DFT results

Within GGA-PBEsol, Hf<sub>2</sub>NbIn [Cmcm] (remark: without LO-TO splitting) is found to have a highest phonon wavenumber at q = 0 (without LO–TO splitting) of 188 cm^-1.
RbInS<sub>2</sub> [R-3m] was studied in r²SCAN (remark: without LO-TO splitting), where its highest phonon wavenumber at q = 0 (without LO–TO splitting) equals 287 cm^-1.
TiAg<sub>6</sub>Al<sub>5</sub> [Cmmm] was studied in PET-OMat-S (machine-learned potential) (remark: without LO-TO splitting), where its highest phonon wavenumber at q = 0 (without LO–TO splitting) equals 256 cm^-1.
Ga4B2As5Sb [P3m1] was studied in BEEF-vdW (remark: without LO-TO splitting), where its highest phonon wavenumber at q = 0 (without LO–TO splitting) equals 626 cm^-1.
Within PET-OMAD-S (machine-learned potential), ordered K<sub>0.5</sub>Na<sub>0.5</sub>AlGe [P4mm] (remark: without LO-TO splitting) is found to have a highest phonon wavenumber at q = 0 (without LO–TO splitting) of 315 cm^-1.
Pd<sub>5</sub>Ni [C2/m] was studied in GGA-PBEsol (remark: without LO-TO splitting), where its highest phonon wavenumber at q = 0 (without LO–TO splitting) equals 245 cm^-1.
Within GGA-PBEsol, BaPt<sub>4</sub>O<sub>8</sub> [R-3m] (remark: without LO-TO splitting) is found to have a highest phonon wavenumber at q = 0 (without LO–TO splitting) of 525 cm^-1.
Ti<sub>4</sub>SnN<sub>2</sub> [Cmcm] was studied in PET-OMAD-S (machine-learned potential) (remark: without LO-TO splitting), where its highest phonon wavenumber at q = 0 (without LO–TO splitting) equals 551 cm^-1.
Within r²SCAN, Ca<sub>2</sub>TeF<sub>2</sub> [P-3m1] (remark: without LO-TO splitting) is found to have a highest phonon wavenumber at q = 0 (without LO–TO splitting) of 315 cm^-1.
Within PET-OMAD-S (machine-learned potential), AuGaSe2 [R-3m] (remark: without LO-TO splitting) is found to have a highest phonon wavenumber at q = 0 (without LO–TO splitting) of 269 cm^-1.
V<sub>4</sub>CoNi<sub>3</sub>Si<sub>4</sub> [Pmm2] was studied in SevenNet-0 (machine-learned potential) (remark: without LO-TO splitting), where its highest phonon wavenumber at q = 0 (without LO–TO splitting) equals 382 cm^-1.
Within PET-OMat-S (machine-learned potential), Sr<sub>2</sub>TiOsO<sub>6</sub> [Fm-3m] (remark: without LO-TO splitting) is found to have a highest phonon wavenumber at q = 0 (without LO–TO splitting) of 806 cm^-1.
La6UO12 [R-3] (+1.5% biaxial strain in the (0001) plane, other dimensions held) was studied in GGA-PBEsol (remark: without LO-TO splitting), where its highest phonon wavenumber at q = 0 (without LO–TO splitting) equals 668 cm^-1.
Within GGA-PBEsol, LuRu2BP [Cmcm] (remark: without LO-TO splitting) is found to have a highest phonon wavenumber at q = 0 (without LO–TO splitting) of 889 cm^-1.
ordered YFe<sub>4</sub>Si<sub>0.5</sub>Ge<sub>0.5</sub> [Immm] was studied in PET-OMat-S (machine-learned potential) (remark: without LO-TO splitting), where its highest phonon wavenumber at q = 0 (without LO–TO splitting) equals 370 cm^-1.
Within PET-MAD-S 1.6 (machine-learned potential), Ag<sub>9</sub>Li [Pmmm] (remark: without LO-TO splitting) is found to have a highest phonon wavenumber at q = 0 (without LO–TO splitting) of 303 cm^-1.
Within MACE-MPA-0 (machine-learned potential), Rh6PdCu [C2/m] (remark: without LO-TO splitting) is found to have a highest phonon wavenumber at q = 0 (without LO–TO splitting) of 202 cm^-1.
AgTiPt<sub>6</sub> [P4/mmm] was studied in PET-MAD-S 1.6 (machine-learned potential) (remark: without LO-TO splitting), where its highest phonon wavenumber at q = 0 (without LO–TO splitting) equals 247 cm^-1.
rock-salt LuBi [Fm-3m] (-0.5% uniaxial strain along [001]) was studied in rev-vdW-DF2 (remark: doubtful: the pseudopotential, basis or grid may have caused an error; without LO-TO splitting), where its highest phonon wavenumber at q = 0 (without LO–TO splitting) equals 126 cm^-1.
Within MACE-MPA-0 (machine-learned potential), PtRu<sub>5</sub>Al<sub>6</sub> [Cmmm] (remark: without LO-TO splitting) is found to have a highest phonon wavenumber at q = 0 (without LO–TO splitting) of 356 cm^-1.
Mg2Hg2SSe3 [P3m1] was studied in PET-MAD-S 1.6 (machine-learned potential) (remark: without LO-TO splitting), where its highest phonon wavenumber at q = 0 (without LO–TO splitting) equals 352 cm^-1.
Mo<sub>3</sub>Si<sub>5</sub>Ge [C2] was studied in PET-MAD-S 1.6 (machine-learned potential) (remark: without LO-TO splitting), where its highest phonon wavenumber at q = 0 (without LO–TO splitting) equals 402 cm^-1.
Within PET-OMat-S (machine-learned potential), NaNi2AlSe4 [I-42m] (remark: without LO-TO splitting) is found to have a highest phonon wavenumber at q = 0 (without LO–TO splitting) of 331 cm^-1.
Within SevenNet-0 (machine-learned potential), Zr<sub>3</sub>TaAu<sub>8</sub> [Immm] (remark: without LO-TO splitting) is found to have a highest phonon wavenumber at q = 0 (without LO–TO splitting) of 185 cm^-1.
C<sub>2</sub>H<sub>2</sub>N<sub>6</sub>O<sub>4</sub> [P2<sub>1</sub>/c] (P = 4.5 GPa) was studied in r²SCAN+D3(BJ) (remark: without LO-TO splitting), where its highest phonon wavenumber at q = 0 (without LO–TO splitting) equals 3220 cm^-1.
CeCuPO [R-3m] was studied in MACE-MPA-0 (machine-learned potential) (remark: without LO-TO splitting), where its highest phonon wavenumber at q = 0 (without LO–TO splitting) equals 353 cm^-1.
Within GGA-PBEsol, Cs<sub>2</sub>SrClI<sub>3</sub> [Immm] (remark: without LO-TO splitting) is found to have a highest phonon wavenumber at q = 0 (without LO–TO splitting) of 246 cm^-1.
Within PET-OMAD-S+D3(BJ) (machine-learned potential), Sb<sub>4</sub>TeSe<sub>3</sub>Cl<sub>4</sub> [P3m1] (remark: without LO-TO splitting) is found to have a highest phonon wavenumber at q = 0 (without LO–TO splitting) of 225 cm^-1.
Within rigid-ion Morse (force field), BaAl<sub>2</sub>ZrO<sub>6</sub> [R32] (remark: without LO-TO splitting) is found to have a highest phonon wavenumber at q = 0 (without LO–TO splitting) of 866 cm^-1.
Within MACE-MPA-0 (machine-learned potential), Pb<sub>4</sub>CdS<sub>5</sub> [I4/mmm] (remark: without LO-TO splitting) is found to have a highest phonon wavenumber at q = 0 (without LO–TO splitting) of 293 cm^-1.
CoNi<sub>2</sub>Ag<sub>3</sub>Al<sub>6</sub> [Pm] was studied in MACE-MPA-0 (machine-learned potential) (remark: without LO-TO splitting), where its highest phonon wavenumber at q = 0 (without LO–TO splitting) equals 335 cm^-1.
Within EAM (force field), TaPd8 [I4/mmm] (remark: without LO-TO splitting) is found to have a highest phonon wavenumber at q = 0 (without LO–TO splitting) of 182 cm^-1.